First-principles data

When In2Ti7ScC4P2 (Aem2) (distant dopant pair) is calculated with r2SCAN+SOC (remark: doubtful: it includes the strain energy of another functional's geometry), the E_int of the pair (< 0 for attraction) is -0.039 eV.